{"compound": "AlAuK2I6", "space_group": "No. 123", "system": "at 2 GPa", "method": "DFT (PBE)", "volume [Å³/atom]": 36.4}
{"compound": "Si2CGe", "space_group": "No. 8", "system": "-2% biaxial strain in the (010) plane", "method": "DFT (PBEsol)", "remark": "doubtful: the k-mesh, or the interpolation on it, may be too coarse", "density of states within about 0.2 eV of the Fermi level [states/eV per atom]": 0.181}
{"compound": "FeMg2ClBr5", "space_group": "No. 156", "method": "hybrid DFT (HSE06)", "theoretical band gap [eV]": 0.00}
{"compound": "WSSe", "system": "2D sheet", "method": "DFT (r2SCAN)", "remark": "doubtful", "ionization energy [eV]": 5.29}
{"compound": "Na2HfMoO6", "space_group": "R3", "system": "+1.5% uniaxial strain along [1-100]", "method": "DFT (PBEsol)", "energy relative to the unstrained cell [meV/atom]": 0.607, "uniaxial stress, positive in tension [GPa]": 2.392}
{"compound": "ZrGeSi2O8", "space_group": "P3m1", "system": "on the lattice of TiGeSi2O8", "method": "AM05", "theoretical band gap [eV]": 4.80}
{"compound": "FeKSe2", "space_group": "No. 15", "system": "+1.5% biaxial strain in the (001) plane, other dimensions held", "method": "DFT (PBEsol)", "remark": "doubtful", "mean electron effective mass [m_e]": 2.26}
{"compound": "CoLa2O4", "space_group": "No. 139", "method": "SevenNet-l3i5 (machine-learned potential)", "elastic constant C44 [GPa]": 29.86}
{"compound": "MnFeTi4O8", "space_group": "F-43m", "method": "PET-OMat-S (machine-learned potential)", "volume [Å³/atom]": 11.5}
{"compound": "ordered Ba0.5Sr0.5TaO3", "space_group": "No. 38", "system": "on the lattice of BaSrRu2O6", "method": "DFT (PBEsol)", "theoretical band gap [eV]": 0.00}
{"compound": "Fe2BaS3", "space_group": "No. 63", "system": "on the lattice of BaFe2Se3", "method": "DFT (PBEsol)", "density of states within about 0.4 eV of the Fermi level [states/eV per atom]": 0.770}
{"compound": "InSc2YN4", "space_group": "No. 99", "system": "-0.75% biaxial strain in the (001) plane", "method": "DFT (PBEsol)", "volume [Å³/atom]": 12.3}
{"compound": "monoclinic Cu2GeS3", "method": "DFT (PBEsol)", "volume [Å³/atom]": 17.8}
{"compound": "Sn8S2Se3Te3", "space_group": "Pmm2", "method": "DFT (PBE)", "lattice constant a [Å]": 4.354, "lattice constant b [Å]": 8.703, "lattice constant c [Å]": 12.57, "density [g/cm³]": 5.695, "mean distance to the nearest neighbour [Å]": 2.877}
{"compound": "Fe3GaC", "space_group": "Pm-3m", "method": "DFT (PBEsol)", "remark": "doubtful", "bulk modulus [GPa]": 250}
{"compound": "Cd6SeSTe4", "space_group": "P3", "system": "+2.4% uniaxial strain along [1-100], other dimensions held", "method": "PET-OMAD-S (machine-learned potential)", "energy relative to the unstrained cell [meV/atom]": 3.523, "uniaxial stress, positive in tension [GPa]": 1.461}